Calculated properties

[r2SCAN] MgPt3Ga2 in P6/mmm, No. 191: resistivity times mean free path along worst axis = 36.3 ×10⁻¹⁶ Ω m²
[r2SCAN] Li8Nd7Ge10 in Cmmm, No. 65: resistivity times mean free path along worst axis = 153 ×10⁻¹⁶ Ω m²
[r2SCAN] Hf3RhO in Cmcm, No. 63: resistivity times mean free path along worst axis = 29.1 ×10⁻¹⁶ Ω m²
[r2SCAN] NiCu2 in C2/m, No. 12: resistivity times mean free path along worst axis = 13.5 ×10⁻¹⁶ Ω m²
[r2SCAN] Sr10Si10O in Immm, No. 71: resistivity times mean free path along worst axis = 135 ×10⁻¹⁶ Ω m²
[r2SCAN] Ba2Pt3CuGe4 in P-4m2, No. 115: resistivity times mean free path along worst axis = 30.1 ×10⁻¹⁶ Ω m²
[r2SCAN] NiZr3S6 in R-3, No. 148: resistivity times mean free path along worst axis = 62.7 ×10⁻¹⁶ Ω m²
[r2SCAN] Ni2BiTe in P-6m2: resistivity times mean free path along worst axis = 12.7 ×10⁻¹⁶ Ω m²
[r2SCAN] Ag3ZnGa in C2/m, No. 12: resistivity times mean free path along worst axis = 16.9 ×10⁻¹⁶ Ω m²
[r2SCAN] HfZrTiNi2Pd2As4 in Pm, No. 6: resistivity times mean free path along worst axis = 179 ×10⁻¹⁶ Ω m²
[r2SCAN] SrPtZn2Sn in Imm2, No. 44: resistivity times mean free path along worst axis = 21.8 ×10⁻¹⁶ Ω m²
[r2SCAN+rVV10] La8As3PSe4 in R-3m: resistivity times mean free path along worst axis = 23.0 ×10⁻¹⁶ Ω m²